First-principles data

- olivine-type LiScSiO$_4$, at 300 K: r²SCAN lattice thermal conductivity within one 100 nm grain (a) 3.2 W/(m K), lattice thermal conductivity within one 100 nm grain (b) 4.1 W/(m K), lattice thermal conductivity within one 100 nm grain (c) 3.7 W/(m K)
- La$_2$AgAlS$_5$ (space group Cmc2$_1$): r²SCAN strongest infrared line 205 cm-1, strongest infrared line's intensity 752 km/mol, total infrared intensity 4678 km/mol, highest polar longitudinal frequency 475 cm-1